Calculated properties

| compound | space group | case | functional | remark | κL ∥ a (within one 100 nm grain) [W/(m·K)] | lattice thermal conductivity along the b axis within a single 100 nm grain [W/(m·K)] | lattice thermal conductivity κL of an individual 100 nm crystallite along the c axis [W/(m·K)] |
|---|---|---|---|---|---|---|---|
| scandium(III) selenide | No. 166 | at 600 K | r²SCAN+rVV10 | - | 2.9 | 2.9 | 0.47 |
| double perovskite Ca2FeOsO6 | P21/c | at 600 K | r²SCAN+U | - | 2.5 | 2.5 | 2.6 |
| MnGaSe3 | Cmc21 | at 300 K | r²SCAN+rVV10 | metallic, and in good metals electrons carry most of the heat; the lattice part leaves out scattering by electrons, so may be too high | 4.5 | 0.41 | 3.2 |
| CaBa4Te5 | No. 166 | at 300 K | r²SCAN+rVV10 | - | 2.9 | 2.9 | 2.7 |
| VSe2O6 | No. 14 | at 300 K | r²SCAN+U | - | 4.4 | 2.2 | 3.3 |
| MnCuO3 | No. 2 | at 600 K | r²SCAN+U | - | 5.4 | 5.3 | 4.9 |
| PdSm2BaO5 | No. 127 | at 300 K | r²SCAN | - | 2.5 | 2.5 | 2.9 |
| calcite-type magnesium carbonate | - | at 300 K | r²SCAN | - | 14 | 14 | 13 |
| RuBaTeO6 | No. 149 | at 600 K | r²SCAN | - | 2.9 | 2.9 | 1.3 |
| CaIn2As2 | R-3m | at 300 K | r²SCAN+rVV10 | - | 3.7 | 3.7 | 3.1 |
| PdMnAgO4 | No. 74 | at 600 K | r²SCAN+U | - | 2.2 | 2.8 | 1.5 |
| Mo2Cs3Cl9 | No. 194 | at 300 K | r²SCAN+U+rVV10 | - | 0.50 | 0.50 | 0.48 |